Calculated properties

third transition state in the aqueous cleavage of the Hf-O bond of HfF3-OSi(OH)3 (a cluster model of a silicate of Hf) by F⁻, 3 further explicit waters, etchant at 1 mol/L, a path on which the metal first binds the new group; at this point: Hf-O breaks by B3LYP-D4/C-PCM -> Hf-O distance (bond to the leaving group) 2.838 Å, magnitude of the imaginary frequency 105 cm-1
aqueous Hf–O cleavage intermediate of Hf(OH)3-OHf(OH)3 (cluster model for HfO2) with F⁻ as the attacking species, 6 further explicit waters, etchant at 1 mol/L, a path on which the metal first binds the new group; at this point: with the bond whole and a new group other than water on the metal by B3LYP-D4/C-PCM -> Hf-O distance (bond to the leaving group) 2.188 Å, Hf-F distance (new bond) 2.028 Å, angle between the new bond and the bond to the leaving group 86 degrees